DFT results

With r2SCAN+rVV10, we obtain for I4/mmm TiAl3(112) on Pnma LaCrO3(001) a shortest interfacial contact distance of 1.81 Å and a potential step due to the interface dipole of 0.570 eV.

With r2SCAN+rVV10 with HSE06 band edges, we obtain for hexagonal NiSb(10-10)/tetragonal ZrO2(001) (remark: this method failed a lab check: a barrier's change between two metals on one substrate) an electron barrier height of 1.38 eV and a hole barrier height of 4.31 eV.

Calculations on R-3m Y2C(10-14) on C2/m CuAl(11-2), fit 3 with r2SCAN+rVV10 yield an interfacial work of separation of 2.52 J m⁻², a shortest interfacial contact distance of 1.93 Å and a contact potential difference (CPD) of -1.46 eV.

With r2SCAN+rVV10, we obtain for orthorhombic MoO3(100)/cubic ZnTe(100) an interfacial work of separation of 0.327 J m⁻², a shortest interfacial contact distance of 2.01 Å and a potential step due to the interface dipole of 1.48 eV.